Computed values

- AgBiO2 in P21/m: SevenNet-l3i5 (machine-learned potential) energy relative to the C2/m structure -18.22 meV/atom
- molybdenum diarsenide (MoAs2) in Pa-3: PBEsol+SOC (remark: doubtful: it includes the strain energy of another functional's geometry) energy relative to the C2/m structure 711.2 meV/atom
- Al1 O4 W1 in P21/c: vdW-DF3-opt2 (remark: doubtful: it includes the strain energy of another functional's geometry) energy relative to the C2/m structure 126.5 meV/atom
- lithium peroxide (LiO) in P-6m2: WC energy relative to the C2/m structure -6.28 meV/atom